| crystal | case | theory | remark | 0 K thermochemical limit for the reaction [eV] |
|---|---|---|---|---|
| gas-phase ion-pair formation e⁻ + TaCl(NMe2) → Ta(NMe2)⁺ + Cl⁻ + e⁻ | - | PBE0-D3(BJ)//ωB97X-D3(BJ) | not checked against measurements; a ground state's spin is unsure | 7.89 |
| gas-phase dissociative ionization e⁻ + Ru(CO)3(thf) → Ru(CO)2(thf) + CO⁺ + 2 e⁻ | thf: tetrahydrofuran | r²SCAN-D4//ωB97X-D3(BJ) | not checked against measurements | 15.68 |
| gas-phase ion-pair formation e⁻ + Rh(iPr-amd) → Rh⁻ + iPr-amd⁺ (rearranged) + e⁻ | iPr-amd: N,N'-diisopropylacetamidinato | B2GP-PLYP-D3(BJ)//ωB97X-D3(BJ) | not checked against measurements; a ground state's spin is unsure; an atom's spin-orbit lowering may be too small | 7.56 |
| gas-phase dissociative ionization e⁻ + InMe(CF3) → In(CF3) + CH3⁺ + 2 e⁻ | - | B2GP-PLYP-D3(BJ)//ωB97X-D3(BJ) | not checked against measurements | 10.62 |
| gas-phase electron-impact dissociative ionization InOF + e⁻ → F⁺ + InO + 2e⁻ | - | CCSD(T)//ωB97X-D3(BJ) | not checked against measurements | 21.44 |
| the gas-phase ion-pair formation e⁻ + Rh(hfac)(C2H4) → Rh(hfac)⁻ + C2H4⁺ + e⁻ | hfac: hexafluoroacetylacetonato | ωB97M-V//ωB97X-D3(BJ) | not checked against measurements; spin-contaminated | 10.36 |
| gas-phase ion-pair formation e⁻ + SnMe(OMe) → Sn(OMe)⁺ + CH3⁻ + e⁻ | - | CCSD(T)//ωB97X-D3(BJ) | not checked against measurements | 8.85 |
| gas-phase dissociative ionization e⁻ + MoMeF → MoF + CH3⁺ + 2 e⁻ | - | ωB97M-V//ωB97X-D3(BJ) | not checked against measurements | 12.17 |
| electron-impact fragmentation of GeHFCl gas into the cation GeHCl⁺ and the atomic anion F⁻ | - | r²SCAN-D4//ωB97X-D3(BJ) | not checked against measurements | 9.97 |
| gas-phase dissociative electron attachment e⁻ + GeCl3(OMe) → GeCl3 + OCH3⁻ | - | ωB97M-V//ωB97X-D3(BJ) | not checked against measurements | 2.11 |
| gas-phase ion-pair formation e⁻ + PH2(OSiMe3) → PH(OSiMe3)⁺ + H⁻ + e⁻ | - | B2GP-PLYP-D3(BJ)//ωB97X-D3(BJ) | not checked against measurements | 10.06 |
| gas-phase dissociative electron attachment e⁻ + Cu(CNMe) → Cu + CNMe⁻ (as loosely held pieces) | CNMe: methyl isocyanide | CCSD(T)//ωB97X-D3(BJ) | not checked against measurements | 1.00 |
| the gas-phase dissociative ionization e⁻ + Me2C=CH2 → CH3CCH2 + CH3⁺ + 2 e⁻ | parent molecule: isobutene | B2GP-PLYP-D3(BJ)//ωB97X-D3(BJ) | this method's mean absolute error is over its lab check's limit | 13.91 |
| the gas-phase dissociative ionization e⁻ + CH2SiH3 → SiH3 + CH2⁺ + 2 e⁻ | parent molecule: silylmethyl radical | PBE0-D3(BJ)//ωB97X-D3(BJ) | not checked against measurements | 14.56 |
| electron-induced dipolar dissociation of gaseous Sn(OH)₃ into Sn(OH)₂⁺ and OH⁻ | - | B2GP-PLYP-D3(BJ)//ωB97X-D3(BJ) | not checked against measurements | 9.46 |
| gas-phase ionizing electron–AlCl₂(OSiH₃) collision yielding AlCl₂ + SiH₃O⁺ + 2e (fragment ion rearranged) | - | B2GP-PLYP-D3(BJ)//ωB97X-D3(BJ) | not checked against measurements | 11.86 |
| gas-phase electron-impact dissociative ionization CrO₂(OH) + e⁻ → OH⁺ + CrO₂ + 2e⁻ | - | CCSD(T)//ωB97X-D3(BJ) | not checked against measurements; some of this molecule's thresholds have a large triples correction; spin-contaminated | 17.15 |
| electron-impact fragmentation of WF₂Cl gas into the cation WF₂⁺ and the atomic anion Cl⁻ | - | PBE0-D3(BJ)//ωB97X-D3(BJ) | not checked against measurements | 9.06 |
| gas-phase electron-impact dissociative ionization IF₃ + e⁻ → F⁺ + IF₂ + 2e⁻ | - | B2GP-PLYP-D3(BJ)//ωB97X-D3(BJ) | not checked against measurements | 20.26 |
| e + NbO₂Br → O + NbOBr+ + 2e (dissociative ionization, gas phase) | - | CCSD(T)//ωB97X-D3(BJ) | not checked against measurements; some of this molecule's thresholds have a large triples correction | 14.63 |
| e + AlH₂ → H + AlH+ + 2e (dissociative ionization, gas phase) | - | PBE0-D3(BJ)//ωB97X-D3(BJ) | not checked against measurements | 10.23 |
| gas-phase electron-impact dissociative ionization InBrI + e⁻ → Br⁺ + InI + 2e⁻ | - | B2GP-PLYP-D3(BJ)//ωB97X-D3(BJ) | not checked against measurements | 13.16 |
| Ru⁺ + Cl + 2e⁻ channel of gas-phase RuCl electron ionization | - | PBE0-D3(BJ)//ωB97X-D3(BJ) | not checked against measurements; an atom's spin-orbit lowering may be too small | 11.00 |
| the gas-phase dissociative ionization e⁻ + Al(SiH3)Cl2 → Al(SiH3)Cl + Cl⁺ + 2 e⁻ | - | CCSD(T)//ωB97X-D3(BJ) | not checked against measurements | 17.91 |
| InCl₂(NH₃) + Cl⁻ channel of DEA to gaseous InCl₃(NH₃) | - | r²SCAN-D4//ωB97X-D3(BJ) | not checked against measurements | 0.36 |
| the gas-phase dissociative ionization e⁻ + Si(NMe2)(OMe)2 → Si(NMe2)(OMe) + OCH3⁺ (rearranged) + 2 e⁻ | - | PBE0-D3(BJ)//ωB97X-D3(BJ) | not checked against measurements | 10.06 |
| gas-phase dissociative electron attachment e⁻ + MoOCl(NEt2) → MoCl(NEt2) + O⁻ | - | ωB97M-V//ωB97X-D3(BJ) | not checked against measurements; a ground state's spin is unsure | 4.97 |
| the gas-phase dissociative electron attachment e⁻ + NiHBr → NiH + Br⁻ | - | PBE0-D3(BJ)//ωB97X-D3(BJ) | not checked against measurements | -0.32 |
| ionizing electron–Ir(CO)(N₂) collision in the gas phase that yields the Ir(N₂) cation, a neutral CO fragment and 2 free electrons | - | B2GP-PLYP-D3(BJ)//ωB97X-D3(BJ) | not checked against measurements | 11.39 |
| ionizing electron–SiH(NCO) collision in the gas phase that yields the SiH cation, a neutral NCO fragment and 2 free electrons | - | r²SCAN-D4//ωB97X-D3(BJ) | not checked against measurements | 12.81 |
| the gas-phase dissociative electron attachment e⁻ + TaOI → TaI + O⁻ | - | r²SCAN-D4//ωB97X-D3(BJ) | not checked against measurements; a ground state's spin is unsure | 6.94 |
| gas-phase dissociative electron attachment e⁻ + Mo(NtBu)2(OH) → Mo(NtBu)(OH) + NtBu⁻ | - | r²SCAN-D4//ωB97X-D3(BJ) | not checked against measurements | 4.15 |